According to scalar-relativistic r2SCAN, a free pair of neutral hafnium and thallium atoms (lowest electronic state found) has a highest occupied orbital energy (1.6 Å apart) of -3.71 eV, a highest occupied orbital energy (1.8 Å apart) of -4.15 eV, a highest occupied orbital energy (2 Å apart) of -4.09 eV, a highest occupied orbital energy (2.2 Å apart) of -3.96 eV, a highest occupied orbital energy (2.4 Å apart) of -3.87 eV and a highest occupied orbital energy (2.6 Å apart) of -3.79 eV.